First-principles data

MgPb3Sn2Te6 (space group P3m1) by GGA-PBEsol (remark: without LO-TO splitting) => ω_max(Γ) 200 cm⁻¹
InMnGaF6 (space group P312), +1.5% biaxial strain in the (0001) plane by mTASK => magnetization M 0.6 Bohr magnetons per atom